{"formula": "Mn6Mo3CrV2", "sg": "I4mm", "case": "at 6 GPa", "xc": "r2SCAN", "volume [Å³/atom]": 12.0}
{"formula": "CuSc3O", "sg": "Cmcm", "case": "-1% uniaxial strain along [100]", "xc": "PBEsol", "volume [Å³/atom]": 15.6}